Ag2CuAsTe4 (space group I-4), at the lattice parameters of Ag2CuPTe4 | DFT-PBEsol | density of states within about 0.2 eV of the Fermi level: 0.291 states/eV per atom
tetragonal Pt<sub>3</sub>HgIn<sub>2</sub> (space group P4/mmm), ε<sub>biax</sub> = +4.5% in the (001) plane | DFT (LDA) | density of states within about 0.2 eV of the Fermi level: 0.429 states/eV per atom
cubic Ti<sub>3</sub>SiO (space group Pm-3m) | DFT-PBEsol | density of states within about 0.2 eV of the Fermi level: 1.479 states/eV per atom | shear modulus (Hill average): 12.50 GPa | Young's modulus (Hill average): 36.65 GPa | elastic constant C11: 199.9 GPa | elastic constant C12: 171.1 GPa | elastic constant C44: 11.37 GPa
Pt5GaAs (space group P4/mmm), +4.5% shear strain between [100] and [001] | DFT-r2SCAN | density of states within about 0.2 eV of the Fermi level: 0.171 states/eV per atom | energy relative to the unstrained cell: 7.582 meV/atom | shear stress: 3.393 GPa
tetragonal CaPt<sub>2</sub>Au<sub>4</sub> (space group I4/mmm), -1.2% uniaxial strain parallel to [110] | DFT-HSE06 | density of states within about 0.2 eV of the Fermi level: 0.284 states/eV per atom | energy relative to the unstrained cell: 1.351 meV/atom | uniaxial stress, positive in tension: -1.950 GPa
Hf2FeIr3 (space group Cmmm), +1.5% uniaxial strain along [001], other dimensions held | DFT-HSE06 | density of states within about 0.2 eV of the Fermi level: 0.338 states/eV per atom | spin polarisation near the Fermi level: -29.56 % | largest spin moment on one atom: 3.167 μB
In3IrO (space group R-3c) | DFT-r2SCAN | density of states within about 0.2 eV of the Fermi level: 0.258 states/eV per atom
hexagonal Re<sub>2</sub>GaC (space group P6<sub>3</sub>/mmc), under an applied pressure of 2.5 GPa | TASK | density of states within about 0.2 eV of the Fermi level: 0.706 states/eV per atom
monoclinic HfNbSe<sub>2</sub>Te<sub>2</sub> (space group C2/m), ε<sub>biax</sub> = +1% in the (100) plane | SOGGA11 | density of states within about 0.2 eV of the Fermi level: 0.503 states/eV per atom
orthorhombic PdZn<sub>4</sub> (space group Immm) | r²SCAN+SOC | density of states within about 0.2 eV of the Fermi level: 0.276 states/eV per atom
tetragonal VFeNi<sub>2</sub> (space group P4/mmm), ε<sub>biax</sub> = -0.5% in the (001) plane | DFT-PBEsol (remark: doubtful) | density of states within about 0.2 eV of the Fermi level: 0.786 states/eV per atom | mean Fermi velocity: 1.836 10⁵ m/s | spin polarisation near the Fermi level: -85.32 % | largest spin moment on one atom: 1.399 μB | energy relative to the unstrained cell: 0.680 meV/atom | mean in-plane stress, positive in tension: -1.653 GPa
Ir5Pd (space group P4/mmm) | DFT (LDA) | density of states within about 0.2 eV of the Fermi level: 1.038 states/eV per atom
tetragonal cadmium germanium arsenide (space group P-4m2), constrained to the ZnGeAs<sub>2</sub> lattice | DFT-PBEsol | density of states within about 0.2 eV of the Fermi level: 0.112 states/eV per atom
orthorhombic MoCuO<sub>4</sub> (space group Cmmm) | DFT (LDA) | density of states within about 0.2 eV of the Fermi level: 0.392 states/eV per atom | largest spin moment on one atom: 0.000 μB
tetragonal tantalum tetrafluoride (space group I4/mmm) | rVV10 | density of states within about 0.2 eV of the Fermi level: 0.594 states/eV per atom | shear modulus (Hill average): 36.45 GPa | Young's modulus (Hill average): 89.28 GPa | elastic constant C11: 305.9 GPa | elastic constant C12: 8.62 GPa | elastic constant C13: -2.46 GPa
monoclinic Ni<sub>3</sub>Ag<sub>2</sub>CuSn<sub>2</sub> (space group Pm) | vdW-DF-cx | density of states within about 0.2 eV of the Fermi level: 0.524 states/eV per atom
TiRu4Ge3 (space group I4/mmm) | BEEF-vdW | density of states within about 0.2 eV of the Fermi level: 0.153 states/eV per atom
CoSe (space group P42/mmc) | AM05 | density of states within about 0.2 eV of the Fermi level: 1.089 states/eV per atom | mean Fermi velocity: 2.437 10⁵ m/s
tetragonal niobium dioxide (space group I4<sub>1</sub>/amd) | vdW-DF3-opt2 | density of states within about 0.2 eV of the Fermi level: 0.250 states/eV per atom | energy relative to the I41/a structure: 35.73 meV/atom
hexagonal Mn<sub>4</sub>GaC<sub>2</sub>As (space group P-6m2) | SCAN | density of states within about 0.2 eV of the Fermi level: 0.450 states/eV per atom | spin polarisation near the Fermi level: -25.83 % | largest spin moment on one atom: 2.476 μB
tetragonal LaRuCrSi<sub>2</sub> (space group I-4m2) | DFT-HSE06 | density of states within about 0.2 eV of the Fermi level: 0.364 states/eV per atom | spin polarisation near the Fermi level: -5.96 % | largest spin moment on one atom: 3.135 μB
PtPdGe2Si2 (space group R-3m) | DFT-HSE06 | density of states within about 0.2 eV of the Fermi level: 0.295 states/eV per atom
tetragonal tungsten digermanide (space group I4/mmm) | LDA+SOC | density of states within about 0.2 eV of the Fermi level: 0.289 states/eV per atom | mean Fermi velocity: 4.403 10⁵ m/s
tetragonal Au<sub>2</sub>Ag<sub>2</sub>Ga (space group P4/mbm) | DFT-PBEsol | density of states within about 0.2 eV of the Fermi level: 0.320 states/eV per atom | energy relative to the C2/c structure: 82.21 meV/atom
A15 V<sub>3</sub>Co, ε<sub>biax</sub> = +2% in the (110) plane | mTASK (remark: doubtful: the run may have ended in a false, metastable or unconverged electronic or spin state) | density of states within about 0.2 eV of the Fermi level: 0.607 states/eV per atom
L21 TiCu<sub>2</sub>Al, ε<sub>biax</sub> = +2.4% in the (111) plane | DFT-PBEsol | density of states within about 0.2 eV of the Fermi level: 0.444 states/eV per atom | mean Fermi velocity: 4.786 10⁵ m/s | energy relative to the unstrained cell: 14.20 meV/atom | mean in-plane stress, positive in tension: 7.290 GPa
tetragonal Sc<sub>2</sub>PdGa<sub>2</sub> (space group P4/mbm) | optB88-vdW | density of states within about 0.2 eV of the Fermi level: 0.644 states/eV per atom
tetragonal Hf<sub>5</sub>Pt<sub>4</sub>Au (space group P4/mmm) | HLE17 | density of states within about 0.2 eV of the Fermi level: 0.990 states/eV per atom
tetragonal Zn<sub>2</sub>LaSi<sub>2</sub> (space group P4/mmm), constrained to the Mg<sub>2</sub>LaSi<sub>2</sub> lattice | vdW-DF2 | density of states within about 0.2 eV of the Fermi level: 0.377 states/eV per atom
rock-salt indium phosphide, ε<sub>biax</sub> = -0.5% in the (001) plane | DFT-PBEsol | density of states within about 0.2 eV of the Fermi level: 0.520 states/eV per atom | mean Fermi velocity: 7.558 10⁵ m/s | energy relative to the unstrained cell: 0.588 meV/atom | mean in-plane stress, positive in tension: -0.889 GPa
monoclinic TiNbGe<sub>2</sub>Si<sub>2</sub> (space group C2), uniaxial [010] strain of -2.4%, laterally clamped | optB88-vdW | density of states within about 0.2 eV of the Fermi level: 0.322 states/eV per atom | energy relative to the unstrained cell: 6.709 meV/atom | uniaxial stress, positive in tension: -6.040 GPa
orthorhombic LiMgLa<sub>2</sub>Co<sub>2</sub>Si<sub>4</sub> (space group C222) | DFT-r2SCAN (remark: doubtful: the run may have ended in a false, metastable or unconverged electronic or spin state) | density of states within about 0.2 eV of the Fermi level: 0.380 states/eV per atom | spin polarisation near the Fermi level: -27.62 % | largest spin moment on one atom: 1.715 μB